Simulation summary

[r²SCAN+D3(BJ)] ordered Hf0.5Ti0.5TaPtS6 in P1, No. 1: volume = 19.9 Å³/atom
[r²SCAN+SOC] Ca2GaAl2 in C2/m: average DOS within approximately ±0.2 eV of the Fermi level = 0.409 states/eV per atom
[DFT-HSE06] BaRuSbO6 in P312, neutral O vacancy, 27-atom cell: calculated energy of the lowest unoccupied state relative to the highest occupied state = 0.953 eV, total spin moment per cell = 7 μB, largest local spin magnetic moment μ_spin = 2.119 μB
[DFT-PBEsol] Au3In2Pd2, (100) surface slab, ~9 Å thick, indexed on the ordered crystal's axes, outermost Pd replaced by Cu (remark: doubtful): workfunction = 4.74 eV
[PET-MAD-S 1.6 (machine-learned potential)] ordered Ga0.125Al0.875Sb in P1, No. 1, neutral vacant aluminum site (VAl) (site 2 of 7), 48-atom supercell, elemental reference states: E_f = 2.87 eV
[PBEsol+D3(BJ)] Cd4Te2SSe in Cm: harmonic average of the effective mass of holes over crystal directions = 0.209 m_e, energy relative to the composition-weighted average of Cd4S3Se and Cd4Te3Se in their Cm forms = 16.95 meV/atom
[DFT (LDA)] Bi5SbSe2Te7 in P1, neutral Bi interstitial, 30-atom cell, from the pure elements (remark: doubtful: it includes the strain energy of another functional's geometry): E_f = 1.40 eV
[OFR2] Ga2InN6Sc3 in Amm2, No. 38, neutral indium-on-scandium antisite defect (InSc) (site 3 of 3), periodic cell with 24 atoms: calculated largest energy gap near the Fermi level = 0.987 eV, calculated energy of the lowest unoccupied state relative to the highest occupied state = 0.987 eV